clean W(110), surface W atom (bonded to H and 10 W; level with the adsorbate-free surface's top heavy atom; one of 2 alike) beside reacted Ti(NMe2)4 (split into C8H23N4Ti (on W) and H (on W)), coverage 0.88 per nm²
functional: r2SCAN ΔSCF on r2SCAN+rVV10 geometries
remark: its lab check passed, but had no case like this; other products may be lower
W 4f7/2 binding energy (referenced to the Fermi level, calibrated to one measured line): 31.13 eV
tungsten 4f7/2 core-electron binding energy shift (ΔCEBE) from the same level in the substrate: -0.27 eV
initial-state component of the W 4f7/2 binding energy shift with respect to the substrate line: -0.09 eV
final-state contribution to the W 4f7/2 core-level shift relative to the substrate peak: -0.18 eV